Relaxed structures from a DFT study of these cases:
- bis(ethylcyclopentadienyl)ruthenium adsorbed on a full inhibitor layer of (dimethylamino)trimethylsilane (bound by SiMe3(NMe2) + H* → SiC3H9* + C2H7N; 2.7 per nm²) on amorphous MoO3 with 4.1 OH per nm² (a model of molybdenum's native oxide)
- the reaction Ru(EtCp)2 → C14H17Ru* + H* (by C-H scission, and then H2O leaves to the gas; Ru(EtCp)2 = bis(ethylcyclopentadienyl)ruthenium) at a full inhibitor layer of (dimethylamino)trimethylsilane (bound by SiMe3(NMe2) + H* → SiC3H9* + C2H7N; 2.7 per nm²) on amorphous MoO3 with 4.1 OH per nm² (a model of molybdenum's native oxide)
- the reaction O-H* + Ru(EtCp)2 → O-Ru(EtCp)* + EtCpH (Ru(EtCp)2 = bis(ethylcyclopentadienyl)ruthenium) at a full inhibitor layer of (dimethylamino)trimethylsilane (bound by SiMe3(NMe2) + H* → SiC3H9* + C2H7N; 2.7 per nm²) on amorphous MoO3 with 4.1 OH per nm² (a model of molybdenum's native oxide)
- the reaction O-[C3H9Si]* + Ru(EtCp)2 → O-Ru(EtCp)* + [C3H9Si]EtCp (Ru(EtCp)2 = bis(ethylcyclopentadienyl)ruthenium) at a full inhibitor layer of (dimethylamino)trimethylsilane (bound by SiMe3(NMe2) + H* → SiC3H9* + C2H7N; 2.7 per nm²) on amorphous MoO3 with 4.1 OH per nm² (a model of molybdenum's native oxide)
- bis(ethylcyclopentadienyl)ruthenium adsorbed on a full inhibitor layer of (dimethylamino)trimethylsilane (bound by SiMe3(NMe2) + H* → SiC3H9* + C2H7N; 2.7 per nm²), less one molecule per cell, on amorphous MoO3 with 4.1 OH per nm² (a model of molybdenum's native oxide)
- the reaction Ru(EtCp)2 → C14H17Ru* + H* (by C-H scission; Ru(EtCp)2 = bis(ethylcyclopentadienyl)ruthenium) at a full inhibitor layer of (dimethylamino)trimethylsilane (bound by SiMe3(NMe2) + H* → SiC3H9* + C2H7N; 2.7 per nm²), less one molecule per cell, on amorphous MoO3 with 4.1 OH per nm² (a model of molybdenum's native oxide)
- the reaction O-H* + Ru(EtCp)2 → O-Ru(EtCp)* + EtCpH (Ru(EtCp)2 = bis(ethylcyclopentadienyl)ruthenium) at a full inhibitor layer of (dimethylamino)trimethylsilane (bound by SiMe3(NMe2) + H* → SiC3H9* + C2H7N; 2.7 per nm²), less one molecule per cell, on amorphous MoO3 with 4.1 OH per nm² (a model of molybdenum's native oxide)
- the reaction O-[C3H9Si]* + Ru(EtCp)2 → O-Ru(EtCp)* + [C3H9Si]EtCp (Ru(EtCp)2 = bis(ethylcyclopentadienyl)ruthenium) at a full inhibitor layer of (dimethylamino)trimethylsilane (bound by SiMe3(NMe2) + H* → SiC3H9* + C2H7N; 2.7 per nm²), less one molecule per cell, on amorphous MoO3 with 4.1 OH per nm² (a model of molybdenum's native oxide)

They can include metastable forms and reference structures, such as a clean host or a free molecule. Learned potentials proposed many of the starting structures, and made any amorphous part.

A slab (C26H56Mo24O75RuSi4), relaxed in r2SCAN+rVV10 with the first 43 atoms held:
186
Lattice="13 0 0 -6.5 11.2583 0 0 0 35" pbc="T T F"
O -2.151 4.494 6
O -0.95 9.185 7.228
O 8.567 1.091 7.396
Mo -2.117 4.834 7.626
O -1.539 6.527 7.747
O 6.435 5.624 7.984
O 9.152 5.327 8.115
O -0.499 4.087 8.322
O 10.257 3.019 8.429
O 5.813 8.746 8.506
O 2.169 2.164 8.592
O 3.189 4.625 8.637
Mo -1.074 8.255 8.609
O 0.763 7.199 8.722
Mo 8.963 1.84 8.828
O 2.924 8.847 8.979
O 7.749 3.328 9.081
Mo 7.602 5.463 9.164
O -2.623 8.65 9.317
O 4.824 2.537 9.488
Mo 2.947 3.269 9.6
O 0.022 9.267 9.84
O 9.829 0.616 9.915
O -0.38 1.605 9.936
O 7.693 7.056 9.885
Mo 1.635 8.255 9.87
Mo -0.291 3.282 9.985
O -5.095 9.765 10.029
O 7.378 1.193 10.089
Mo 6.277 8.704 10.109
O -2.503 11.09 10.23
Mo 6.331 2.698 10.397
O 1.331 3.843 10.587
O 6.424 4.612 10.554
O -1.199 6.78 10.633
O 5.244 7.024 10.683
O 5.21 9.742 10.908
Mo -3.538 9.984 10.949
O 9.081 5.018 10.977
O -1.529 3.874 11.064
O 2.178 7.141 11.236
O 3.85 4.557 11.278
O 2.118 9.838 11.312
O 3.019 2.07 11.463
Mo 9.002 0.257 11.628
O 9.045 2.454 11.699
Mo 4.915 5.755 11.89
O -2.704 8.592 11.986
O 5.978 2.455 12.053
Mo 9.664 4.034 12.278
Mo -1.498 7.236 12.259
O 7.226 8.283 12.363
O -4.089 10.89 12.357
O 10.293 0.212 12.686
O 0.171 7.751 12.748
O 7.507 0.502 12.848
O 0.79 1.897 13.041
O -2.126 5.754 12.957
Mo 2.72 1.678 13.126
O 6.088 5.074 13.093
O 3.935 6.701 13.069
Mo 2.01 7.219 13.197
O 11.093 3.042 13.436
O 4.525 0.853 13.587
O 8.605 4.418 13.608
O 3.135 3.095 13.934
Mo 6.255 1.171 13.995
O 1.564 5.862 14.09
Mo 7.114 8.405 14.091
O 2.305 8.562 14.218
Mo -0.549 2.27 14.274
O -1.778 8.057 14.469
O 5.746 9.424 14.52
O 6.596 2.843 14.64
O 6.964 6.76 14.783
O -4.425 9.099 14.838
Mo 6.741 4.77 14.932
O 2.131 0.7 14.957
H 2.913 9.752 14.968
O 11.988 0.832 15.154
O 6.52 0.216 15.349
O 0.122 3.381 15.383
O 3.392 10.489 15.455
O 5.333 4.866 15.827
H -0.64 4.818 15.855
O -2.54 10.29 15.881
Mo -2.483 8.363 16.001
O 10.239 3.274 16.133
O 8.018 4.751 16.177
O -1.258 5.495 16.219
O -3.472 6.88 16.226
H 1.737 8.016 16.259
Mo 4.984 10.308 16.316
H 2.592 3.584 16.424
Mo -4.262 10.893 16.352
Mo 10.012 4.885 16.639
H 1.364 6.318 16.582
O -6.015 10.522 16.608
H 5.322 2.208 16.777
O 4.869 8.746 16.923
C 1.564 7.284 17.046
O -1.159 8.194 17.21
H 8.804 1.798 17.503
C 2.583 3.666 17.514
O -3.913 9.182 17.479
H 2.484 7.205 17.629
H 6.58 7.332 17.649
O 2.589 0.821 17.674
O 11.121 0.043 17.795
C 5.172 2.041 17.845
H -0.82 2.848 17.839
H 1.546 3.796 17.832
H 3.141 4.57 17.768
H 5.583 1.059 18.091
Si 0.206 7.829 18.157
H 0.87 10.19 18.183
Si 3.381 2.192 18.294
O 9.951 4.851 18.333
H 7.823 6.234 18.266
H 5.755 2.801 18.375
C 7.25 7.134 18.487
C 8.982 1.732 18.577
H 4.439 6.27 18.717
C -0.917 2.45 18.85
H -0.946 5.785 18.935
Si -4.633 8.564 18.858
H 8.277 1.016 19.004
Si 10.719 1.194 18.958
H 8.786 2.714 19.013
C 0.64 9.453 18.957
H 0.024 1.956 19.109
H 6.584 10.289 19.139
C -0.247 6.499 19.373
H 6.634 6.925 19.366
H -1.075 3.284 19.537
H 0.67 5.962 19.624
C 3.976 6.577 19.643
H -2.842 7.061 19.643
H 1.53 9.323 19.582
H -0.164 9.846 19.583
C -5.561 9.937 19.717
H -4.915 10.794 19.921
C -3.234 8.026 19.964
H 4.863 8.603 19.973
H -2.419 8.754 19.952
C 3.147 2.084 20.137
H 2.649 4.855 20.166
H -0.681 6.886 20.294
C 4.203 7.818 20.312
H 2.096 2.129 20.428
C 3.033 5.831 20.414
H 3.571 1.156 20.53
C 10.737 0.355 20.622
H 3.663 2.919 20.62
H 7.056 4.566 20.643
H 3.566 10.751 20.63
H 7.068 9.561 20.676
H 11.733 0.024 20.919
H -3.566 7.921 21
H 10.376 1.06 21.378
C 3.402 7.831 21.496
C 6.632 4.969 21.551
Ru 4.811 6.175 21.617
C 2.671 6.6 21.567
H 7.619 6.965 21.706
H 0.974 4.34 21.795
C 6.932 6.244 22.119
H 3.347 8.632 22.22
H 5.256 3.345 22.252
C 5.677 4.329 22.398
H 0.714 6.74 22.369
C 1.658 6.234 22.606
C 1.408 4.735 22.716
H 5.792 9.12 22.827
H 2.343 4.202 22.902
H 7.513 8.89 23.143
C 6.162 6.407 23.316
H 0.714 4.513 23.527
C 5.389 5.213 23.482
H 1.983 6.634 23.571
C 6.524 8.898 23.606
H 4.704 5.02 24.296
C 6.21 7.562 24.267
H 6.511 9.708 24.337
H 5.252 7.621 24.791
H 6.965 7.353 25.036

A slab (C26H56Mo24O75RuSi4), relaxed in r2SCAN+rVV10 with the first 43 atoms held:
186
Lattice="13 0 0 -6.5 11.2583 0 0 0 35" pbc="T T F"
O -2.151 4.494 6
O -0.95 9.185 7.228
O 8.567 1.091 7.396
Mo -2.117 4.834 7.626
O -1.539 6.527 7.747
O 6.435 5.624 7.984
O 9.152 5.327 8.115
O -0.499 4.087 8.322
O 10.257 3.019 8.429
O 5.813 8.746 8.506
O 2.169 2.164 8.592
O 3.189 4.625 8.637
Mo -1.074 8.255 8.609
O 0.763 7.199 8.722
Mo 8.963 1.84 8.828
O 2.924 8.847 8.979
O 7.749 3.328 9.081
Mo 7.602 5.463 9.164
O -2.623 8.65 9.317
O 4.824 2.537 9.488
Mo 2.947 3.269 9.6
O 0.022 9.267 9.84
O 9.829 0.616 9.915
O -0.38 1.605 9.936
O 7.693 7.056 9.885
Mo 1.635 8.255 9.87
Mo -0.291 3.282 9.985
O -5.095 9.765 10.029
O 7.378 1.193 10.089
Mo 6.277 8.704 10.109
O -2.503 11.09 10.23
Mo 6.331 2.698 10.397
O 1.331 3.843 10.587
O 6.424 4.612 10.554
O -1.199 6.78 10.633
O 5.244 7.024 10.683
O 5.21 9.742 10.908
Mo -3.538 9.984 10.949
O 9.081 5.018 10.977
O -1.529 3.874 11.064
O 2.178 7.141 11.236
O 3.85 4.557 11.278
O 2.118 9.838 11.312
O 3.024 2.071 11.464
Mo 9.003 0.257 11.627
O 9.045 2.454 11.699
Mo 4.915 5.754 11.89
O -2.704 8.593 11.987
O 5.978 2.452 12.053
Mo 9.663 4.033 12.277
Mo -1.497 7.237 12.259
O 7.216 8.284 12.366
O -4.09 10.891 12.356
O 10.296 0.212 12.682
O 7.508 0.5 12.847
O 0.171 7.749 12.751
O 0.795 1.911 13.033
O -2.128 5.759 12.96
Mo 2.722 1.676 13.127
O 6.084 5.069 13.094
O 3.935 6.7 13.07
Mo 2.01 7.215 13.199
O 11.095 3.052 13.437
O 4.525 0.844 13.587
O 8.604 4.415 13.606
O 3.145 3.089 13.94
Mo 6.255 1.164 13.994
O 1.563 5.858 14.091
Mo 7.105 8.4 14.095
O 2.301 8.555 14.227
Mo -0.543 2.277 14.267
O -1.78 8.07 14.475
O 5.729 9.404 14.534
O 6.595 2.836 14.639
O 6.969 6.751 14.78
O -4.438 9.101 14.841
Mo 6.742 4.762 14.932
O 2.117 0.702 14.959
H 2.901 9.768 14.958
O 11.995 0.828 15.127
O 6.52 0.207 15.348
O 0.124 3.378 15.388
O 3.378 10.517 15.426
O 5.337 4.861 15.832
H -0.636 4.824 15.859
O -2.556 10.297 15.89
Mo -2.494 8.37 16.005
O 10.252 3.272 16.146
O 8.024 4.74 16.17
O -1.255 5.5 16.221
O -3.475 6.88 16.219
H 1.701 8.021 16.266
Mo 4.96 10.336 16.307
H 2.524 3.572 16.437
Mo -4.281 10.894 16.356
Mo 10.016 4.886 16.639
H 1.351 6.326 16.624
O -6.035 10.52 16.609
H 5.235 2.159 16.713
O 4.81 8.79 16.945
C 1.544 7.302 17.069
O -1.178 8.201 17.222
H 8.765 1.862 17.528
C 2.536 3.662 17.527
H 6.542 7.367 17.495
O -3.929 9.184 17.483
H 2.471 7.247 17.645
O 2.562 0.822 17.681
O 11.097 0.109 17.759
C 5.136 2.06 17.795
H 3.096 4.569 17.762
H -0.85 2.898 17.938
H 1.505 3.793 17.863
H 5.587 1.11 18.088
H 7.752 6.238 18.115
H 5.714 2.874 18.243
Si 0.184 7.856 18.176
H 0.852 10.219 18.188
Si 3.357 2.194 18.294
O 9.948 4.862 18.333
C 7.178 7.133 18.349
C 8.942 1.761 18.599
H 4.375 6.195 18.657
Si -4.704 8.532 18.817
C -0.967 2.47 18.935
H 8.232 1.036 19.003
Si 10.676 1.203 18.969
H -0.872 5.764 18.962
C 0.61 9.487 18.964
H 8.751 2.73 19.067
H 6.509 10.255 19.14
H -0.028 1.978 19.205
H 6.532 6.892 19.195
C -0.262 6.548 19.415
H -1.153 3.283 19.64
C 3.974 6.487 19.616
H -2.907 7.018 19.584
H 1.489 9.364 19.604
H -0.204 9.885 19.574
C -5.624 9.899 19.697
H 0.672 6.096 19.755
H -4.973 10.755 19.889
C -3.373 7.925 19.969
H 4.991 8.443 19.986
C 3.164 2.072 20.14
H 2.569 4.826 20.132
H -2.599 8.681 20.12
H -0.789 6.937 20.286
C 4.308 7.68 20.324
C 3.026 5.765 20.402
H 3.588 1.136 20.511
H 2.118 2.12 20.453
H 3.551 10.647 20.528
C 10.674 0.283 20.59
H 3.695 2.898 20.623
H 6.247 3.482 20.667
H 7.028 9.52 20.663
H 7.721 5.724 20.808
H -3.804 7.689 20.946
H 5.174 11.244 20.909
H 10.249 0.928 21.364
C 6.22 4.207 21.467
C 7.002 5.396 21.544
Ru 4.875 5.931 21.524
C 3.569 7.687 21.545
C 2.765 6.505 21.602
H 0.917 4.362 21.807
H 3.598 8.464 22.295
H 0.855 6.75 22.484
C 5.411 4.141 22.642
C 1.408 4.688 22.727
C 1.767 6.167 22.665
C 6.672 6.063 22.763
H 4.717 3.352 22.893
H 2.304 4.079 22.861
H 7.098 6.994 23.104
C 5.683 5.288 23.453
H 0.724 4.487 23.552
H 2.153 6.503 23.632
H 4.409 7.568 24.431
H 4.104 5.094 24.847
C 5.097 5.553 24.804
C 5.004 7.028 25.17
H 5.991 7.492 25.205
H 5.703 5.032 25.557
H 4.543 7.159 26.15

A slab (C26H56Mo24O75RuSi4), relaxed in r2SCAN+rVV10 with the first 43 atoms held:
186
Lattice="13 0 0 -6.5 11.2583 0 0 0 35" pbc="T T F"
O -2.151 4.494 6
O -0.95 9.185 7.228
O 8.567 1.091 7.396
Mo -2.117 4.834 7.626
O -1.539 6.527 7.747
O 6.435 5.624 7.984
O 9.152 5.327 8.115
O -0.499 4.087 8.322
O 10.257 3.019 8.429
O 5.813 8.746 8.506
O 2.169 2.164 8.592
O 3.189 4.625 8.637
Mo -1.074 8.255 8.609
O 0.763 7.199 8.722
Mo 8.963 1.84 8.828
O 2.924 8.847 8.979
O 7.749 3.328 9.081
Mo 7.602 5.463 9.164
O -2.623 8.65 9.317
O 4.824 2.537 9.488
Mo 2.947 3.269 9.6
O 0.022 9.267 9.84
O 9.829 0.616 9.915
O -0.38 1.605 9.936
O 7.693 7.056 9.885
Mo 1.635 8.255 9.87
Mo -0.291 3.282 9.985
O -5.095 9.765 10.029
O 7.378 1.193 10.089
Mo 6.277 8.704 10.109
O -2.503 11.09 10.23
Mo 6.331 2.698 10.397
O 1.331 3.843 10.587
O 6.424 4.612 10.554
O -1.199 6.78 10.633
O 5.244 7.024 10.683
O 5.21 9.742 10.908
Mo -3.538 9.984 10.949
O 9.081 5.018 10.977
O -1.529 3.874 11.064
O 2.178 7.141 11.236
O 3.85 4.557 11.278
O 2.118 9.838 11.312
O 3.018 2.07 11.464
Mo 9.002 0.257 11.629
O 9.045 2.454 11.701
Mo 4.915 5.755 11.89
O -2.703 8.592 11.988
O 5.979 2.455 12.053
Mo 9.663 4.034 12.278
Mo -1.497 7.236 12.259
O 7.229 8.282 12.362
O -4.089 10.89 12.357
O 10.293 0.212 12.686
O 0.171 7.752 12.747
O 7.508 0.503 12.849
O 0.79 1.896 13.046
O -2.125 5.755 12.959
Mo 2.72 1.678 13.128
O 6.088 5.076 13.093
O 3.934 6.701 13.069
Mo 2.01 7.217 13.195
O 11.094 3.042 13.435
O 4.525 0.854 13.587
O 8.606 4.419 13.608
O 3.135 3.096 13.935
Mo 6.255 1.173 13.996
O 1.561 5.859 14.084
Mo 7.116 8.407 14.089
O 2.302 8.559 14.221
Mo -0.55 2.27 14.277
O -1.775 8.056 14.474
O 5.749 9.43 14.515
O 6.595 2.845 14.642
O 6.961 6.763 14.783
O -4.425 9.1 14.838
Mo 6.739 4.773 14.934
O 2.135 0.699 14.958
H 2.909 9.743 14.968
O 11.982 0.834 15.159
O 6.52 0.218 15.351
O 0.12 3.382 15.386
O 3.388 10.481 15.456
O 5.328 4.868 15.825
H -0.641 4.822 15.862
O -2.537 10.287 15.884
Mo -2.48 8.364 16.006
O 10.233 3.283 16.125
O 8.013 4.755 16.179
O -1.257 5.498 16.23
O -3.474 6.881 16.228
H 1.713 7.983 16.239
Mo 4.982 10.303 16.312
H 2.586 3.573 16.435
Mo -4.263 10.892 16.355
Mo 10.009 4.891 16.642
H 1.347 6.288 16.583
O -6.015 10.526 16.607
H 5.335 2.239 16.796
O 4.88 8.739 16.915
C 1.552 7.258 17.035
O -1.161 8.192 17.22
H 8.812 1.824 17.491
C 2.593 3.664 17.525
O -3.918 9.183 17.479
H 2.481 7.187 17.606
H 6.633 7.299 17.622
O 2.588 0.821 17.675
O 11.117 0.032 17.796
H -0.818 2.836 17.826
H 3.168 4.562 17.763
C 5.177 2.028 17.854
H 1.563 3.811 17.856
H 5.572 1.03 18.06
Si 0.208 7.816 18.157
H 0.854 10.182 18.173
Si 3.385 2.185 18.302
O 9.945 4.846 18.336
H 7.846 6.219 18.325
H 5.768 2.755 18.42
C 7.265 7.125 18.494
C 8.98 1.727 18.564
H 4.429 6.293 18.704
C -0.92 2.444 18.839
H -0.942 5.774 18.944
Si -4.633 8.567 18.862
H 8.276 0.993 18.963
Si 10.716 1.19 18.951
H 8.772 2.694 19.028
C 0.667 9.436 18.95
H 0.021 1.953 19.106
H 6.567 10.275 19.131
C -0.247 6.493 19.379
H 6.611 6.943 19.351
H -1.082 3.283 19.519
H 1.589 9.306 19.526
H 0.671 5.96 19.638
C 3.971 6.589 19.636
H -0.104 9.819 19.621
H -2.819 7.095 19.661
C -5.577 9.934 19.713
H -2.419 8.799 19.937
H -4.942 10.798 19.918
C -3.222 8.059 19.97
H 4.82 8.631 19.957
C 3.146 2.068 20.144
H 2.666 4.852 20.158
H -0.685 6.885 20.296
C 4.183 7.831 20.304
H 2.094 2.119 20.431
C 3.044 5.829 20.41
H 3.56 1.133 20.53
C 10.729 0.361 20.62
H 3.667 2.894 20.638
H 7.11 4.629 20.624
H 3.543 10.77 20.638
H 7.051 9.555 20.67
H 11.721 0.014 20.912
H -3.542 7.968 21.011
H 10.386 1.077 21.374
C 6.673 5.02 21.531
C 3.386 7.833 21.49
Ru 4.825 6.194 21.608
C 2.675 6.592 21.565
H 7.626 7.029 21.703
H 1.032 4.297 21.809
C 6.948 6.296 22.107
H 5.344 3.36 22.229
H 3.315 8.637 22.209
C 5.734 4.355 22.374
H 0.716 6.693 22.367
C 1.672 6.211 22.607
C 1.457 4.708 22.727
H 5.769 9.142 22.832
H 2.405 4.198 22.915
H 7.492 8.938 23.156
C 6.179 6.434 23.307
H 0.77 4.475 23.541
C 5.431 5.224 23.466
H 1.989 6.625 23.569
C 6.501 8.927 23.614
H 4.761 5.006 24.285
C 6.206 7.582 24.266
H 6.47 9.733 24.348
H 5.245 7.624 24.787
H 6.962 7.38 25.035

A slab (C12H38Mo24O75Si4), relaxed in r2SCAN+rVV10 with the first 43 atoms held:
153
Lattice="13 0 0 -6.5 11.2583 0 0 0 27.5" pbc="T T F"
O -2.151 4.494 6
O -0.95 9.185 7.229
O 8.567 1.091 7.396
Mo -2.117 4.834 7.626
O -1.539 6.527 7.747
O 6.435 5.624 7.984
O 9.152 5.327 8.115
O -0.499 4.087 8.322
O 10.257 3.019 8.43
O 5.813 8.746 8.506
O 2.169 2.164 8.592
O 3.189 4.625 8.637
Mo -1.074 8.255 8.609
O 0.763 7.199 8.722
Mo 8.963 1.84 8.828
O 2.924 8.847 8.979
O 7.749 3.328 9.081
Mo 7.602 5.463 9.164
O -2.623 8.65 9.317
O 4.824 2.537 9.488
Mo 2.947 3.269 9.6
O 0.022 9.267 9.84
O 9.829 0.616 9.915
O -0.38 1.605 9.937
O 7.693 7.056 9.885
Mo 1.635 8.255 9.87
Mo -0.291 3.282 9.985
O -5.095 9.765 10.029
O 7.378 1.193 10.089
Mo 6.277 8.704 10.109
O -2.503 11.09 10.23
Mo 6.331 2.698 10.397
O 1.331 3.843 10.587
O 6.424 4.612 10.554
O -1.199 6.78 10.633
O 5.244 7.024 10.683
O 5.21 9.742 10.907
Mo -3.538 9.984 10.949
O 9.081 5.018 10.977
O -1.529 3.874 11.064
O 2.178 7.141 11.236
O 3.85 4.557 11.278
O 2.118 9.838 11.312
O 3.025 2.072 11.469
Mo 9.001 0.257 11.627
O 9.043 2.455 11.702
Mo 4.915 5.755 11.89
O -2.701 8.596 11.988
O 5.978 2.452 12.052
Mo 9.662 4.034 12.279
Mo -1.498 7.238 12.258
O 7.235 8.283 12.36
O -4.09 10.891 12.356
O 10.297 0.215 12.678
O 0.169 7.748 12.754
O 7.509 0.5 12.852
O 0.797 1.907 13.037
O -2.129 5.76 12.96
Mo 2.725 1.674 13.13
O 6.089 5.073 13.089
O 3.934 6.699 13.07
Mo 2.01 7.215 13.201
O 11.099 3.055 13.433
O 4.529 0.845 13.592
O 8.605 4.421 13.608
O 3.142 3.085 13.947
Mo 6.259 1.167 14.001
O 1.563 5.862 14.099
Mo 7.112 8.409 14.087
O 2.298 8.558 14.222
Mo -0.541 2.282 14.268
O -1.794 8.073 14.482
O 5.742 9.433 14.501
O 6.602 2.84 14.639
O 6.954 6.764 14.778
O -4.431 9.1 14.843
Mo 6.742 4.77 14.932
H 2.891 9.781 14.936
O 2.119 0.687 14.958
O 11.99 0.839 15.136
O 6.525 0.211 15.356
O 0.13 3.386 15.383
O 3.371 10.53 15.401
H -0.638 4.834 15.848
O 5.328 4.857 15.817
O -2.556 10.295 15.924
Mo -2.502 8.372 16.013
O 10.234 3.289 16.127
O 8.013 4.755 16.179
O -1.257 5.509 16.212
O -3.489 6.883 16.235
H 1.809 8.101 16.323
Mo 4.952 10.328 16.28
Mo -4.293 10.896 16.366
H 2.603 3.708 16.488
Mo 10.015 4.899 16.642
H 1.392 6.413 16.634
O -6.043 10.521 16.606
H 5.236 2.218 16.75
O 4.806 8.766 16.877
C 1.593 7.376 17.105
O -1.178 8.184 17.222
H 6.6 7.29 17.431
H 8.781 1.839 17.491
O -3.96 9.175 17.487
C 2.56 3.718 17.58
O 2.533 0.845 17.676
H 2.498 7.274 17.713
O 11.087 0.065 17.755
C 5.117 2.036 17.819
H -0.833 2.868 17.797
H 1.517 3.835 17.879
H 3.119 4.597 17.915
H 5.518 1.045 18.038
H 0.714 10.323 18.078
Si 0.201 7.93 18.175
Si 3.337 2.206 18.306
H 5.729 2.779 18.339
O 9.966 4.859 18.335
H 7.628 6.18 18.344
C 7.103 7.135 18.386
C 8.966 1.756 18.562
C -0.923 2.462 18.805
Si -4.736 8.521 18.822
Si 10.707 1.217 18.925
C 0.535 9.614 18.891
H 8.265 1.032 18.982
H 0.016 1.955 19.049
H 8.77 2.73 19.016
H -0.699 5.792 19.01
H 6.466 10.215 19.148
H 6.323 7.06 19.15
H -1.064 3.29 19.502
C -0.164 6.634 19.456
H -2.875 7.047 19.489
H 1.425 9.595 19.526
H -0.302 9.98 19.49
C -5.65 9.893 19.697
H 0.791 6.257 19.834
C -3.393 7.892 19.943
H -5.014 10.766 19.862
C 3.105 2.083 20.147
H -2.662 8.671 20.175
H -0.746 7 20.301
H 2.05 2.114 20.425
H 3.535 1.16 20.542
C 10.748 0.377 20.588
H 3.604 2.92 20.642
H 3.675 10.705 20.577
H 7.02 9.53 20.675
H 11.762 0.151 20.916
H -3.824 7.542 20.885
H 10.289 1.035 21.331

A slab (C12H38Mo24O75Si4), relaxed in r2SCAN+rVV10 with the first 43 atoms held:
153
Lattice="13 0 0 -6.5 11.2583 0 0 0 27.5" pbc="T T F"
O -2.151 4.494 6
O -0.95 9.185 7.229
O 8.567 1.091 7.396
Mo -2.117 4.834 7.626
O -1.539 6.527 7.747
O 6.435 5.624 7.984
O 9.152 5.327 8.115
O -0.499 4.087 8.322
O 10.257 3.019 8.43
O 5.813 8.746 8.506
O 2.169 2.164 8.592
O 3.189 4.625 8.637
Mo -1.074 8.255 8.609
O 0.763 7.199 8.722
Mo 8.963 1.84 8.828
O 2.924 8.847 8.979
O 7.749 3.328 9.081
Mo 7.602 5.463 9.164
O -2.623 8.65 9.317
O 4.824 2.537 9.488
Mo 2.947 3.269 9.6
O 0.022 9.267 9.84
O 9.829 0.616 9.915
O -0.38 1.605 9.937
O 7.693 7.056 9.885
Mo 1.635 8.255 9.87
Mo -0.291 3.282 9.985
O -5.095 9.765 10.029
O 7.378 1.193 10.089
Mo 6.277 8.704 10.109
O -2.503 11.09 10.23
Mo 6.331 2.698 10.397
O 1.331 3.843 10.587
O 6.424 4.612 10.554
O -1.199 6.78 10.633
O 5.244 7.024 10.683
O 5.21 9.742 10.907
Mo -3.538 9.984 10.949
O 9.081 5.018 10.977
O -1.529 3.874 11.064
O 2.178 7.141 11.236
O 3.85 4.557 11.278
O 2.118 9.838 11.312
O 3.021 2.077 11.479
Mo 8.996 0.259 11.621
O 9.037 2.456 11.697
Mo 4.914 5.753 11.889
O -2.695 8.601 11.977
O 5.975 2.449 12.052
Mo 9.663 4.032 12.275
Mo -1.498 7.238 12.258
O 7.298 8.26 12.317
O -4.091 10.889 12.361
O 10.303 0.229 12.658
O 7.502 0.497 12.85
O 0.171 7.727 12.767
O 0.781 1.907 13.026
O -2.138 5.766 12.96
Mo 2.706 1.665 13.135
O 6.088 5.066 13.084
O 3.924 6.681 13.076
Mo 1.978 7.092 13.213
O 11.098 3.063 13.429
O 4.522 0.841 13.599
O 8.604 4.418 13.603
O 1.508 5.633 13.907
Mo 6.252 1.161 14
O 3.132 3.061 13.973
Mo 7.153 8.393 14.04
Mo -0.56 2.259 14.262
O -1.816 8.111 14.441
O 2.215 8.268 14.441
O 5.772 9.417 14.401
O 6.616 2.835 14.638
O 6.978 6.763 14.739
O -4.405 9.086 14.841
Mo 6.76 4.757 14.919
H 2.838 9.614 14.92
O 2.059 0.685 14.958
O 11.937 0.803 15.091
O 3.344 10.427 15.227
O 6.524 0.199 15.35
O 0.108 3.328 15.411
O 5.349 4.876 15.807
H -0.617 4.845 15.856
O -2.608 10.353 15.938
Mo -2.538 8.422 15.963
O 10.254 3.31 16.105
O 8.034 4.771 16.163
O -1.234 5.527 16.203
O -3.463 6.906 16.243
Mo 4.9 10.251 16.162
H 4.803 2.38 16.424
Mo -4.36 10.902 16.376
Mo 10.039 4.916 16.634
O 6.899 10.462 16.566
H 2.276 3.813 16.681
O 4.746 8.678 16.719
H 1.932 8.224 16.949
H 1.422 9.917 16.991
O -1.178 8.314 17.144
H 8.744 1.798 17.22
H 6.59 7.325 17.27
H 5.362 1.126 17.539
C 4.915 2.119 17.479
O -3.979 9.197 17.508
C 1.544 9.014 17.594
O 2.385 0.862 17.695
O 4.477 11.206 17.651
H -0.888 2.691 17.811
C 2.345 3.741 17.769
H 5.609 2.843 17.914
H 2.901 4.615 18.123
H 1.335 3.784 18.18
H 7.52 6.189 18.245
C 8.822 1.66 18.299
Si 3.248 2.21 18.278
O 9.977 4.85 18.325
C 7.018 7.157 18.256
Si -0.056 8.535 18.381
H 2.298 9.218 18.361
H 0.269 6.118 18.519
H 8.084 0.914 18.604
Si 10.518 1.088 18.801
C -1.092 2.318 18.816
H 8.576 2.608 18.782
Si -4.806 8.496 18.789
H 6.183 7.098 18.961
H 6.486 10.283 19.115
H -0.191 1.817 19.181
H -1.797 10.07 19.233
H -0.224 10.866 19.201
C 0.081 6.903 19.256
H -2.935 7.009 19.416
C -0.732 9.928 19.431
H -1.308 3.171 19.462
C 7.303 9.862 19.7
H -0.819 6.638 19.812
C -3.553 7.739 19.941
H 0.922 6.923 19.954
H -5.015 10.674 19.965
C 3.296 1.97 20.12
C 10.407 0.207 20.439
H 3.793 1.034 20.387
H -2.91 8.474 20.426
H 3.227 10.612 20.385
H 2.29 1.957 20.545
H -0.609 9.731 20.498
H 3.847 2.787 20.593
H 6.884 9.461 20.628
H -4.088 7.192 20.723
H 4.878 11.11 20.784
H 10.012 0.894 21.194
